DFT results

Compound & Symmetry & System & Theory & Length of the most stretched Sc–N bond at 17.5% shear strain [Å] \\
\hline
scandium nitride & Fm-3m & (001)[110] shear loading, all other σij = 0 & r2SCAN meta-GGA & 2.325 \\